{"formula": "substitutional Si at the C site near the interface between SiO2 and the polar faces of 4H-SiC", "case": "interface 2: SiO2 on the (000-1) C-polar face of 4H-SiC, site 0.4 Å into the 4H-SiC, 4 Si neighbours", "xc": "HISS", "remark": "one site in one model; one charge is only metastable; the same calculation in HSE06 missed its lab check", "thermodynamic charge-state transition energy (0/-1) measured from the valence band top of 4H-SiC [eV]": 5.19}